With WC, we obtain for LaCo2AsN in Cmcm, orthorhombic a net moment of 0.3 μB/atom.

With HSE, we obtain for Mg3Zr2 in R-3m, rhombohedral an energy of formation of 0.0 eV/atom.

With PET-OMAD-S (machine-learned potential), we obtain for Nb substituting for Ti (Nb(Ti)) in ordered Hf0.6Ti0.4C in C2/m, monoclinic (1 in 6) a substitution energy of 0.0 eV.

Calculations on ordered PbSnS1.5Te0.5 (100) in P-1, triclinic (13.8 Å film) with r²SCAN (remark: doubtful: the cells may differ in a second way, such as a distortion that only some of them made, so their differences needn't come from the stated change) yield an ionization energy of 5.1 eV.

Calculations on Ag3PS3 in R3c with r²SCAN yield a mean electron mass of 0.47 m_e.

With HSE, we obtain for Cr substituting for Al (Cr(Al)) in MnAl12 in Im-3, cubic (1 in 24) (remark: doubtful: the cells may be in different spin or electronic states, so their differences needn't come from the stated change) a density of states within about 0.4 eV of the Fermi level of 0.361 states/eV per atom and a net spin moment of the cell of 9.199 μB.

With GGA-PBEsol, we obtain for HfTiCu (110) in P4/nmm, tetragonal (8.6 Å film) a surface energy of 2.1 J/m2.

Calculations on the neutral Sc vacancy (V(Sc)) (site 4 of 5) in ordered Sc3Ga0.25Al0.75 in P4/mmm, tetragonal (32-atom cell) with GGA-PBEsol yield a density of states within about 0.4 eV of the Fermi level of 1.242 states/eV per atom.

With HSE, we obtain for Si substituting for In (Si(In)) (site 1 of 2) in super-Cmcm indium antimonide (1 in 12) (remark: doubtful) a substitution energy of 1.2 eV.

With r²SCAN+rVV10, we obtain for W2O3I4 in C2/m a volume of 26 Å³/atom.

With r²SCAN+rVV10, we obtain for Ni substituting for Si (Ni(Si)) in SrRhCoSi2 in I-4m2, tetragonal (1 in 10) a substitution energy of 2.3 eV.

With GGA-PBEsol, we obtain for the (001) surface of Co5Pt2 in C2/m (17.1 Å film) a net moment of 1.4 μB/atom.

Calculations on Sr2ZnGeN (010) in P2_1/m, monoclinic (5.6 Å film) with r²SCAN+D3(BJ)-ATM yield a density of states within about 0.2 eV of the Fermi level of 0.274 states/eV per atom.

Calculations on NbCo3NiAg in R3m, rhombohedral with DFT-LDA yield a bulk modulus of 238 GPa.

With vdW-DF3-opt1, we obtain for Nb substituting for Sc (Nb(Sc)) (8-fold site) in Sc5Ge3 in P6_3/mcm, hexagonal (5% Nb) a density of states within about 0.4 eV of the Fermi level of 0.718 states/eV per atom.

Calculations on Hf substituting for Zr in K2ZrTaO6 in Fm-3m (1 in 4) with OFR2 (remark: doubtful: it includes the strain energy of another functional's geometry) yield a substitution energy of -0.4 eV.

With r²SCAN, we obtain for the neutral S vacancy (V(S)) in AgAsS in Pnma, orthorhombic (48-atom cell) a mean outward shift of the defect site's first shell of neighbours of -0.670 Å and a largest shift of a host atom of 1.092 Å.

Calculations on Pb substituting for In (Pb(In)) in Sr5InGe2 in Fmmm, orthorhombic (1 in 4) with r²SCAN yield a density of states within about 0.4 eV of the Fermi level of 0.670 states/eV per atom.

With HSE, we obtain for Ba3Ga4Si2 (110) in C2/m, monoclinic (12.1 Å film) a calculated band gap of 0.0 eV.

With r²SCAN, we obtain for vanadium substituting for W in WP2 (tungsten diphosphide) in C2/m, monoclinic (1 in 12) a substitution energy of -0.9 eV.

With r²SCAN, we obtain for LaZn2Ga in Pmma, orthorhombic a density of states within about 0.4 eV of the Fermi level of 0.379 states/eV per atom.

Calculations on Ti3Zn2N (001) in P4_132, cubic (10.1 Å film) with PET-MAD-S 1.6 (machine-learned potential) yield a surface energy of 2.4 J/m2.

Calculations on a sheet of Bi2SSeI2 in Pm (3 layers) with r²SCAN+rVV10 yield a calculated smallest direct gap of 1.967 eV.

Calculations on K2MgZrSe2S2 in P2/m, monoclinic with GGA-PBEsol (remark: doubtful) yield a mean electronic relative permittivity of 6.371 and a long-wavelength refractive index (mean over directions) of 2.524.